Na2PSe3 (Cmce), S substituting for P, 1 in 4; hybrid DFT (HSE06) (remark: doubtful: it includes the strain energy of another functional's geometry); substitution energy E<sub>sub</sub>: 2.87 eV
BeZnS2 (Cm), (010) surface, 7.2 Å film; HISS (remark: doubtful: it includes the strain energy of another functional's geometry); surface energy γ: 0.54 J/m²
CuGaOS (001) surface (#14), t<sub>film</sub> = 14.7 Å; r2SCAN+SOC; calculated smallest direct gap: 0.891 eV
IrCo2Al, (110) film, about 7 Å thick, with Ag for the outermost Al; DFT (r2SCAN); net magnetic moment μ: 1.10 μB/atom
Al2PAs (Pca21), (100) surface, 13.6 Å film; DFT (r2SCAN); calculated band gap: 1.65 eV
orthorhombic Cu<sub>2</sub>ZnSiS<sub>4</sub>, In<sub>Zn</sub> center, 1 out of 4; DFT (PBEsol); cell spin magnetic moment: 0.926 μB; maximum local spin moment: 0.206 μB
V<sub>3</sub>S<sub>4</sub> (#176); DFT (PBEsol); DOS near E<sub>F</sub> (about ±0.4 eV): 0.566 states/eV per atom
IrAlF6 (R-3), (10-10) surface, 4.3 Å film; vdW-DF2; calculated smallest direct gap: 0.824 eV
TaVW<sub>4</sub> (110) surface (#123), t<sub>film</sub> = 6.7 Å; hybrid DFT (HSE06); work function Φ: 4.93 eV
CsKPdH4 (I-4m2), (100) surface, 12.1 Å film; DFT (r2SCAN); surface energy γ: 0.15 J/m²
MgYPd4Sn2 (R-3m); DFT (PBEsol); DOS near E<sub>F</sub> (about ±0.2 eV): 0.407 states/eV per atom
BaPtZn (#194), Zn<sub>Pt</sub> (q = 0) center, 36-atom simulation cell; r2SCAN+SOC; DOS near E<sub>F</sub> (about ±0.4 eV): 0.463 states/eV per atom
HfS<sub>3</sub> (#11), Cu<sub>S</sub> center (site 1 of 3), 1 out of 24; HSE06+D3(BJ) (remark: doubtful: it includes the strain energy of another functional's geometry); substitution energy E<sub>sub</sub>: 1.46 eV
Cs<sub>2</sub>SbOF<sub>5</sub> (#107); rev-vdW-DF2 (remark: doubtful: the result may have an error that comes from the set-up or the analysis); calculated widest gap in the density of states around E<sub>F</sub>: 2.953 eV
Ag<sub>2</sub>HgSI<sub>2</sub> (100) surface (#36), t<sub>film</sub> = 20.3 Å; r2SCAN+rVV10; E<sub>vac</sub> − E<sub>VBM</sub>: 6.10 eV
Cu2ZnGeS2Te2 (Fmm2), neutral Zn-on-Ge antisite, 32-atom cell; WC; DOS near E<sub>F</sub> (about ±0.4 eV): 0.273 states/eV per atom
NaPb<sub>2</sub>O<sub>6</sub>I (#14), N<sub>O</sub> center (site 3 of 3), 1 out of 24; DFT (r2SCAN); calculated energy separation between the highest filled and lowest empty states: 1.212 eV
Pd<sub>8</sub>Te, thin film exposing the (110) face, ≈12-Å-thick layer; vdW-DF2; work function Φ: 5.41 eV
Y<sub>2</sub>O<sub>3</sub>, thin film exposing the (001) face, thickness ≈ 13 Å, Lu substituted for the outermost Y; HISS; calculated band gap: 4.62 eV
rhombohedral Bi (#166), Pb<sub>Bi</sub> center, 1 out of 32; PBEsol+SOC (remark: doubtful); DOS near E<sub>F</sub> (about ±0.4 eV): 0.299 states/eV per atom
CoNi<sub>2</sub>Zn (11-20) surface (#166), t<sub>film</sub> = 3.8 Å; DFT (PBEsol); DOS near E<sub>F</sub> (about ±0.2 eV): 1.285 states/eV per atom; spin polarization near E<sub>F</sub>: -69.17 %; maximum local spin moment: 1.947 μB
MnCo5Ga2 (I4/mmm); PET-OMat-S (machine-learned potential); K<sub>0</sub>: 160 GPa
Sr<sub>3</sub>SSe<sub>2</sub> (#71), V<sub>Se</sub> (q = 0) center, 30 atoms per supercell, pure elements as reference; PET-OMat-S (machine-learned potential); ΔE<sub>f</sub>: 4.59 eV
ordered Rb<sub>0.5</sub>K<sub>0.5</sub>CaSb (#99); hybrid DFT (HSE06); cell volume per atom: 40.4 Å^3/atom